Computed values

double perovskite Ba2MnWO6 in Fm-3m, gap: HSE06, wavelength: 589, thickness: 500; r2SCAN+U; calculated Kane energy at the minimum direct band gap 0.00 eV